First-principles data

- Ga2Au3Ca2 (Cmcm), (041)-oriented surface: r²SCAN electron work function 3.3 eV
- MnP-type PdGe (Pnma), (111) surface: PBEsol electron work function 4.7 eV
- RaRhP (P213), (100) surface: r²SCAN electron work function 2.2 eV
- ordered YMg0.5Zn1.5 (P-3m1), (0001)-oriented surface: r²SCAN electron work function 3.4 eV
- Sc5SbTe4 (I4/m), (310) surface: r²SCAN+rVV10 electron work function 3.2 eV
- CoMo2B2 (Immm), (112)-oriented surface, NSP calculation: r²SCAN electron work function 4.9 eV
- Rh4RuLa2B4 (Fmmm), (133)-oriented surface: r²SCAN electron work function 3.6 eV
- TiCuSiAs (P4/nmm), (111) surface: r²SCAN electron work function 4.5 eV
- NbMn2 (P63/mmc), (10-12) surface: r²SCAN electron work function 3.9 eV
- La3B2N4 (Immm), (101)-oriented surface: r²SCAN electron work function 2.4 eV
- LiTiGa6 (P4/mmm), (113) surface: r²SCAN electron work function 4.1 eV
- Ta3C2 (P-3m1), (0001)-oriented surface: r²SCAN electron work function 4.9 eV